Simulation summary

## nitrided SiO2 on Si(001), Si atom (bonded to 1 O at 1.63 Å, 1 F at 1.64 Å and 2 Si at 2.33 to 2.34 Å; bonded to the added F; 1.3 Å into the Si from the interface) at a regular Si-Si bond with added 2 F (charge 0; 1.3 Å into the Si from the interface) in a stack
PBEsol ΔSCF on HSE06 geometries results
remark: atoms' shifts narrowly missed their lab check; one small model of the interface; the frozen core made Si's shifts 12% too large in test molecules
core-level Si 2p binding-energy shift (relative to the same atom without the defect): 0.94 eV
initial-state part of the Si 2p shift (relative to the same atom without the defect): 0.53 eV
final-state (screening) part of the Si 2p shift (relative to the same atom without the defect): 0.41 eV